{"compound": "surface-hydroxylated m-ZrO2(-111) (4.5 OH_br/nm²)", "system": "surface Zr atom (bonded to 6 O; 1.4 Å below the adsorbate-free surface's top heavy atom) beside intact adsorbed acetone, coverage 0.75 × 10¹⁴ cm⁻²", "method": "HSE06 ΔSCF on r2SCAN+rVV10 geometries", "remark": "its lab check passed, but had no case like this; a bond of the surface opens; less sure for a transition metal in a compound", "binding energy offset of the zirconium 3d5/2 photoemission peak from the substrate's own peak [eV]": 0.41}